DFT results

Formula  Space group  System  Method  Remark  Theoretical energy gap [eV]  experimental value
ordered Ge1.5Si1.5N4  Pm  +1.6% (010) biaxial strain, out-of-plane dimension fixed  DFT-r2SCAN  -  3.54  -
TaW3S8  Pmm2  -3% (010) biaxial strain, out-of-plane dimension fixed  GFN1-xTB (tight binding)  -  0.00  -
ZnBi2O6  P42/mnm  -  DFT-HSE06  doubtful: the step to a band edge, which was taken from another method's bands, may not hold here  0.00  optical gap 1.53 eV (diffuse reflectance)
ScLuAl2O6  P21/c  at 6 gigapascals  DFT-HSE06  -  4.98  -
CaMnSSe  Cm  uniaxially strained by -0.8% along [100]  AM05  -  0.55  -
ordered Rb0.5Li0.5F  C2/c  uniaxially strained by +1.6% along [100]  DFT-r2SCAN  -  7.29  -
tin dioxide (SnO2)  P3221  -  DFT-HSE06  -  3.35  SnO2 (P42/mnm): band gap 3.5 eV (n-type electrode)
Na2Sb4O11  R-3c  -  DFT-HSE06  -  2.77  -
NbNiV2Si4  Pmm2  -  DFT-r2SCAN  -  0.00  -
WMo3S5Se3  Cm  -1.5% isotropic strain within the (100) plane  GFN1-xTB (tight binding)  doubtful: it relaxed to a cell whose proportions differ from the given one's by over 8%  1.34  -
calcite-type magnesium carbonate  -  -  HSE06@PBE  -  7.19  -
CuPt-ordered Ga0.5Al0.5As  -  +1% isotropic strain within the (0001) plane  HSE06@PBE  -  1.14  -